Calculated properties

At the r²SCAN level, trigonal PtCo8 (P-31m) shows a ΔE_f of 0.00 eV atom⁻¹.
According to r²SCAN, ZrFe4Co (F-43m) has a crystal density of 7.72 g/cm^3, a signed distance to the hull of all other phases (positive above) of 143 meV/atom, an E_coh per atom of 4.89 eV atom⁻¹ and an electronic DOS g(E_F) of 0.84 per eV per atom.
According to r²SCAN, triclinic RuSi4P4 (P1) has an average volume per atom of 17.5 Å3/atom.
At the r2SCANh level, Ba2NdBiO6 (C2/m) (remark: 4f levels left out) shows a theoretical direct gap E_g^dir of 3.60 eV.
At the HSE06+D3 level, cubic MoSeBr (F-43m) shows a magnetic moment of 0.00 μ_B/atom.
At the r2SCAN+rVV10 level, rhombohedral Mn4RbAs3 (R3m) shows a ΔE_f of -0.49 eV atom⁻¹.
According to GGA-PBE, TaAu (P4/nmm) has an average volume per atom of 17.9 Å3/atom.
According to r²SCAN, hexagonal Ga3MnZr2 (P6_3/mmc) has an average volume per atom of 17.0 Å3/atom.
According to GGA-PBE, Eu2IrH6Cl (R-3m) has a magnetic moment of 1.40 μ_B/atom.
At the r2SCANh level, Ca2Sn2Ge3O12 (I41/acd) shows a theoretical direct gap E_g^dir of 4.07 eV, a theoretical band gap with SOC of 4.07 eV, a crystal density of 5.02 g/cm^3 and a signed distance to the hull of all other phases (positive above) of 29 meV/atom.
According to r²SCAN, tetragonal Au2PtCaSi (P4/nmm) has a shear modulus of 24 GPa and a tensile modulus of 67 GPa.
According to HSEsol, tetragonal MgCu2S2 (P4_2/nmc) has a theoretical band gap of 1.61 eV.
According to HSE, monoclinic NbMgNa3O5 (C2) has a theoretical direct gap E_g^dir of 5.31 eV.
At the r2SCAN+D4 level, triclinic Si2Br5 (P-1) shows a ΔE_f of -0.61 eV atom⁻¹.
At the r²SCAN level, Li5V3O8 (F222) shows a ΔE_f of -2.52 eV atom⁻¹.
At the r²SCAN level, LiLa2IrO6 (P21/c) shows a crystal density of 7.72 g/cm^3, a signed distance to the hull of all other phases (positive above) of -38 meV/atom and an E_coh per atom of 5.94 eV atom⁻¹.